Ba2U3S8 (barium uranium sulfide) (C2/m) was studied in hybrid DFT (HSE06), where its calculated smallest valence-to-conduction band separation at the same k-point equals 2.15 eV.